First-principles data

compound; system; theory; remark; result
amorphous InGaZnO4 of low density (5.24 g/cm³); "In atom (with a share of the trapped electrons; neighbours O at 2.12, 2.16 and 2.28 Å; nearest metal Zn at 2.60 Å; 1.79 Å from the defect) at an O vacancy (charge 0; the missing O was bonded to 1 In and 2 Zn; nearest metals Zn at 1.6 Å, In at 1.8 Å, Zn at 2.1 Å, Zn at 3.8 Å and In at 4.0 Å)"; LAK ΔSCF on r2SCAN geometries; "not checked against measurements; a learned potential made the glass"; core-electron binding energy shift ΔCEBE of In 3d from the In mean in the defect-free film -0.04 eV
bixbyite indium oxide; Br_{O} defect, charge +3, atom: In with 4 O at 2.04 to 2.11 Å and 1 Br at 2.57 Å, 2.6 Å from the defect; PBEsol ΔSCF on r2SCAN geometries; such values missed their lab check, which had only other elements; "In 3d BE shift referenced to the same crystallographic site in the pristine host 1.54 eV; In 3d XPS chemical shift vs. the mean of all indium sites in the defect-free crystal 1.55 eV"